{"formula": "PtAl2", "sg": "Fm-3m", "case": "free-standing 0.49 nm thick (100) film, 3 atomic layers, both faces Al-terminated, 300 K, current along [011]", "xc": "r²SCAN", "remark": "not checked against measurements", "ballistic conductance per width G/W at -0.2 eV relative to the Fermi level [G₀/nm]": 4.45, "ballistic conductance per width G/W at -0.1 eV relative to the Fermi level [G₀/nm]": 4.45, "ballistic conductance per width G/W at +0.1 eV relative to the Fermi level [G₀/nm]": 4.32, "ballistic conductance per width G/W at +0.2 eV relative to the Fermi level [G₀/nm]": 4.18}
{"formula": "InMe3 adsorbed on bare amorphous HfO2", "case": "coverage 0.84 per nm², reacted: split into InC2H6 (on O) and CH3 (on Hf), 1 In-C bond opened", "xc": "rev-vdW-DF2//r²SCAN+rVV10", "remark": "not checked against measurements; one small patch, and a learned potential made the glass; other products may be lower", "reactive adsorption energy from the gas (negative if exothermic) [eV]": -1.81}
{"formula": "CuAu-type GaInAs2", "case": "hydrogen interstitial defect adjacent to a gallium-site vacancy, In and Ga in alternate (001) planes (the real alloy is mostly random), charge -2, Cs symmetry, atom: the defect's H, with 1 As as neighbours", "xc": "r²SCAN", "Einstein frequency along the stiffest axis (all other atoms fixed) [cm^-1]": 2160, "second-highest vibrational wavenumber from the single-atom partial Hessian (all other atoms frozen) [cm^-1]": 561, "Einstein wavenumber along the softest principal axis (all other atoms fixed) [cm^-1]": 494}
{"formula": "non-crystalline In–Ga–Zn oxide with [In]:[Ga]:[Zn] = 2:3:1", "case": "O vacancy (charge 0)", "xc": "r²SCAN", "remark": "not checked against measurements; a learned potential made the glass; with the core hole its sign may differ; some sites may ionize in a larger cell; some sites include a lasting rearrangement of the glass", "initial-state O 1s ⟨E_B(with defect) − E_B(without defect)⟩ over the same O atoms within 4 Å of the defect (average of 32 sites) [eV]": 0.02, "lowest of 32 per-site averages of the initial-state O 1s XPS binding energy shift for oxygen within 4 Å of the defect, with respect to the same atoms in its absence [eV]": -0.17, "initial-state O 1s core-electron binding energy shift (ΔCEBE) from the same atoms in the defect-free host, averaged over O within 4 Å of the defect, maximum of 32 sites sampled [eV]": 0.28, "spread (1σ) of the initial-state O 1s BE shift among 32 sites, each the average over O atoms within 4 Å of the defect, relative to the same atoms in the defect-free structure [eV]": 0.09}
{"formula": "amorphous In-Zn oxide (In:Zn = 1:2)", "case": "Zn atom (bonded to 4 O at 1.97 to 2.00 Å), defect-free, quenched sample 3", "xc": "HSE06 on r²SCAN geometries", "remark": "such values missed their lab check; a learned potential made the glass", "electric quadrupole interaction constant C_Q(⁶⁷Zn) [MHz]": -16.3}
{"formula": "the aqueous cleavage of the Hf-O bond of Hf(OH)3-OZr(OH)3 (a cluster model of doped or mixed HfO2) by OH⁻", "case": "3 further explicit waters, etchant at 1 mol/L, hydrolysis", "xc": "r²SCAN-D4/SMD//B3LYP-D4", "remark": "this method missed its lab check; the change with temperature is unreliable; the metal has fewer neighbors than in many solids, so may react far more easily than its film; the metal may hold too few waters; ωB97M-V's barriers on metals are below measured ones; forms with a further bridge, which can be much lower, were left out", "log10 of the per-bond transition state theory rate in s⁻¹ at 80 °C in 1 M etchant": 4.7}
{"formula": "zinc in place of an nickel atom in amorphous Ni50Zr50", "case": "mean value over the sites sampled", "xc": "PBEsol on r²SCAN geometries", "remark": "not checked against measurements; a learned potential made the glass; only 2 sites gave a value", "substitutional energy with respect to bulk zinc and bulk nickel [eV]": 0.69}
{"formula": "a single Zn adatom on monolayer 1T-PtS2", "xc": "transition-state theory on rev-vdW-DF2 with r²SCAN+rVV10's prefactor", "remark": "the same calculation in r2SCAN+rVV10 missed its lab check on barriers; only a scale, as the barrier is under 3 kT", "adatom hop rate per path along the easy diffusion direction at 25 °C [s⁻¹]": 1.9e+12, "adatom hop rate per path along the easy diffusion direction at 100 °C [s⁻¹]": 2.5e+12, "adatom hop rate per path along the easy diffusion direction at 250 °C [s⁻¹]": 3.6e+12, "adatom hop rate per path along the easy diffusion direction at 400 °C [s⁻¹]": 4.3e+12}
{"formula": "bare p(2×2)-reconstructed Si0.5Ge0.5(100) with buckled dimers", "case": "etch step (*Ge)2(*SiCl)GeCl → the surface without it + GeCl2(g) (GeCl2 leaving, with its neighbour's Cl; once the site has reacted with 1 Cl2), 1.22 nm² supercell", "xc": "r²SCAN+rVV10", "remark": "its k-points omit Γ, so the gap may be too wide; one random arrangement of the alloy", "energy of the highest occupied state of the initial slab, referenced to vacuum [eV]": -5.67, "slab conduction band minimum (CBM) including surface states, relative to vacuum, before reaction [eV]": -5.00}
{"formula": "aqueous equilibrium [Pb(C6H5O7)(H2O)2]⁻ ⇌ [Pb(C6H4O7)(H2O)]²⁻ + H2O + H⁺", "case": "ligand, in any protonation state: citrate", "xc": "ωB97M-V/SMD//B3LYP-D4 with no outer waters and a literature proton hydration energy", "remark": "this method missed its lab check; the method's mean absolute error on like measurements is 4.1 log units", "pKa (25 °C)": 8.9, "standard Gibbs free energy change for the reaction at 25 °C [kJ/mol]": 51.0}
{"formula": "zinc oxide", "case": "cerium incorporated on the zinc sublattice, q = +2, defect density 1×10²⁰ cm⁻³, without phonon-carrier scattering, orientational average", "xc": "r²SCAN + T-matrix and Boltzmann transport", "remark": "this method missed its lab check on dopants that give free carriers; the defect's scattering is probably a little low", "κ_lat at 300 K with the defect modeled as a pure force-constant perturbation [W/(m K)]": 25.4}
{"formula": "extra Sn atom in OSG (SiCOH) with a CH3:Si ratio of 1:3", "case": "midgap Fermi level", "xc": "r²SCAN", "remark": "not checked against measurements; the glass is a bond-switching model; a higher charge may be more stable; no lower charge was tried", "equilibrium charge state [e]": 0.00}